formula	space group	system	functional	remark	result
Mo$_2$V$_2$Se$_7$Te	Cm	neutral hydrogen interstitial, 24-atom supercell	rVV10	-	density of states within about 0.4 eV of the Fermi energy 0.237 states/eV per atom; spin polarisation in the vicinity of the Fermi level -13.79 %; net μ$_{spin}$ per cell 2.723 μ_B; maximum local spin moment 0.853 μ_B
NiCu5	P-3m1	(11-20) surface, 5.0 Å film	r²SCAN+rVV10	doubtful: it includes the strain energy of another functional's geometry	E$_{surf}$ 2.26 J/m²
Ca$_2$Ru$_3$CoB$_4$	P-4m2	substitutional copper on the ruthenium site (site 3 of 3), 1/12 substitution	DFT-HSE06	doubtful: it includes the strain energy of another functional's geometry	substitution energy E$_{sub}$ 0.96 eV
Y$_3$Cu$_2$Al	P4/mmm	-	OFR2	-	density of states within about 0.2 eV of the Fermi energy 0.607 states/eV per atom
Y$_2$PtAg	P4/mmm	-	PET-OMAD-S (machine-learned potential)	without LO-TO splitting	top zone-centre optical mode 182 1/cm
SrZnO$_2$(010)	Pnma	8.3-Å-thick slab	DFT-HSE06	-	mean distance to the closest neighbouring atom 2.024 Å; separation of the film's two opposite outermost atomic planes 6.576 Å; closest atom–atom distance 1.826 Å
FeIr$_2$Rh	I4/mmm	-	DFT-r2SCAN	-	formation energy -0.09 eV atom⁻¹
Ca$_2$Ni$_2$Ge	C2/c	-	r²SCAN+rVV10	-	calculated band-gap energy 0.00 eV
CdO	P6$_3$mc	neutral interstitial oxygen, 32-atom supercell	DFT-r2SCAN	-	largest displacement of a host atom 0.909 Å
CoFCl	P2$_1$/m	-	DFT-HSE06	-	net spin moment 1.00 μB/atom
LaPtAuSi$_2$(100)	P4/nmm	12.9-Å-thick slab	DFT-HSE06	doubtful: it includes the strain energy of another functional's geometry	E$_{surf}$ 1.42 J/m²
Fe$_4$Ni$_5$(100)	I4/mmm	11.3-Å-thick slab	HISS	doubtful	workfunction 3.71 eV